According to GGA-PBE, InZnNiLu (110) (F4̄3m) (film 9.1 angstroms in thickness) (remark: doubtful) has an electronic density of states near the Fermi level (within about 0.2 eV) of 0.643 states/eV per atom.
According to GGA-PBE, NbTaN (100) (P4/nmm) (film 6.2 angstroms in thickness) has an electronic density of states near the Fermi level (within about 0.2 eV) of 0.809 states/eV per atom.
At the GGA-PBEsol level, Al₆CuNi₂Pt (112̄0) (P3m1) (film 8.2 angstroms in thickness) shows an electronic density of states near the Fermi level (within about 0.2 eV) of 0.394 states/eV per atom.
According to PBEsol+D3(BJ), FeSi-type BeAu has an electronic density of states near the Fermi level (within about 0.2 eV) of 0.228 states/eV per atom.
At the DFT-LDA level, NiPdSi₂ (Pmn2₁) (remark: doubtful) shows an electronic density of states near the Fermi level (within about 0.2 eV) of 0.239 states/eV per atom.
At the PW91 level, Ag₃Au (P6₃/mmc) shows an electronic density of states near the Fermi level (within about 0.2 eV) of 0.294 states/eV per atom.
According to DFT-LDA, delta-Al₃Pd₂ has an electronic density of states near the Fermi level (within about 0.2 eV) of 0.239 states/eV per atom.
At the PBE+D3(BJ) level, SnTaS₄ (P2/m) shows an electronic density of states near the Fermi level (within about 0.2 eV) of 0.407 states/eV per atom, an arithmetic mean of the Voigt and Reuss shear moduli of 26.07 GPa and a polycrystalline Young's modulus (Hill) of 63.59 GPa.
At the GGA-PBE level, the (100) surface of PdAuSn8 (C222) (6.6 Å film) (remark: doubtful) shows an electronic density of states near the Fermi level (within about 0.2 eV) of 0.357 states/eV per atom.
At the GGA-PBE level, CoRuGeSi (100) (P2₁) (film 4.6 angstroms in thickness) shows an electronic density of states near the Fermi level (within about 0.2 eV) of 0.731 states/eV per atom, an electron spin polarization in an energy window around E_F of -27.03 % and a maximum spin magnetic moment on a single atom of 0.432 μ_B.
At the DFT-LDA level, the (10-10) surface of Ti (P6/mmm) (12.9 Å film) shows an electronic density of states near the Fermi level (within about 0.2 eV) of 1.290 states/eV per atom.
According to vdW-DF, hR3-CaSi₂ (112̄0) (film 9.5 angstroms in thickness) has an electronic density of states near the Fermi level (within about 0.2 eV) of 0.528 states/eV per atom.
At the GGA-PBE level, MoSi₂C₃ (010) (Imm2) (film 14.5 angstroms in thickness) shows an electronic density of states near the Fermi level (within about 0.2 eV) of 0.376 states/eV per atom.
At the WC level, SnNiAg₂ (P4/nmm) shows an electronic density of states near the Fermi level (within about 0.2 eV) of 0.452 states/eV per atom.
At the vdW-DF level, Hg₂MgLi₄Ge (112̄0) (R3m) (film 6.8 angstroms in thickness) (remark: doubtful) shows an electronic density of states near the Fermi level (within about 0.2 eV) of 0.370 states/eV per atom.
At the r²SCAN level, fluorite-type CuAl₂ (110) (film 4.1 angstroms in thickness) (remark: doubtful) shows an electronic density of states near the Fermi level (within about 0.2 eV) of 0.447 states/eV per atom.
According to GGA-PBEsol, ThB₆ (Pm3̄m) has an electronic density of states near the Fermi level (within about 0.2 eV) of 0.226 states/eV per atom.
At the DFT-LDA level, NiCoFe₂ (100) (Imm2) (film 7.4 angstroms in thickness) shows an electronic density of states near the Fermi level (within about 0.2 eV) of 1.051 states/eV per atom, an electron spin polarization in an energy window around E_F of -62.41 % and a maximum spin magnetic moment on a single atom of 2.851 μ_B.
At the r²SCAN level, Cu3Au-type Pt₃Ti (111) (film 6.8 angstroms in thickness) shows an electronic density of states near the Fermi level (within about 0.2 eV) of 0.647 states/eV per atom.
According to GGA-PBE, ordered W₀.₅Mo₀.₅GeSi (Cmmm) has an electronic density of states near the Fermi level (within about 0.2 eV) of 0.163 states/eV per atom.
At the r²SCAN level, WZrN₂ (P6̄m2) shows an electronic density of states near the Fermi level (within about 0.2 eV) of 0.381 states/eV per atom and an average Fermi velocity of 5.986 10⁵ m/s.
According to optB86b-vdW, ZnRuB₄ (Pmm2) has an electronic density of states near the Fermi level (within about 0.2 eV) of 0.385 states/eV per atom.
According to vdW-DF-cx, the (100) surface of IrO2 (P42/mnm) (9.0 Å film) has an electronic density of states near the Fermi level (within about 0.2 eV) of 0.714 states/eV per atom.
At the r²SCAN+D3(BJ)-ATM level, AlHf (P6̄m2) shows an electronic density of states near the Fermi level (within about 0.2 eV) of 1.026 states/eV per atom and an average Fermi velocity of 3.938 10⁵ m/s.
According to r²SCAN, the (101) surface of Zr2Ir (I4/mcm) (6.4 Å film) has an electronic density of states near the Fermi level (within about 0.2 eV) of 1.042 states/eV per atom.
At the GGA-PBEsol level, η2-CuAl (100) (film 3.9 angstroms in thickness) shows an electronic density of states near the Fermi level (within about 0.2 eV) of 0.479 states/eV per atom.
At the GGA-PBEsol level, ordered W₀.₅Mo₀.₅Si₂ (010) (Cmmm) (film 11.8 angstroms in thickness) shows an electronic density of states near the Fermi level (within about 0.2 eV) of 0.414 states/eV per atom.
At the r²SCAN level, vulcanite CuTe (Pmmn) shows an electronic density of states near the Fermi level (within about 0.2 eV) of 0.376 states/eV per atom and an average Fermi velocity of 6.907 10⁵ m/s.
At the GGA-PBEsol level, hexagonal RhB (101̄0) (film 8.7 angstroms in thickness) shows an electronic density of states near the Fermi level (within about 0.2 eV) of 0.230 states/eV per atom.
At the r²SCAN level, ordered W₀.₇₅Mo₀.₂₅ (010) (Immm) (film 4.5 angstroms in thickness) shows an electronic density of states near the Fermi level (within about 0.2 eV) of 0.885 states/eV per atom.
According to GGA-PBE, the (110) surface of NiCuAl2 (P4/mmm) (6.2 Å film) has an electronic density of states near the Fermi level (within about 0.2 eV) of 0.425 states/eV per atom.
At the GGA-PBE level, ordered Si₁.₅Ge₀.₅C (100) (I4̄m2) (film 9.8 angstroms in thickness) shows an electronic density of states near the Fermi level (within about 0.2 eV) of 0.133 states/eV per atom.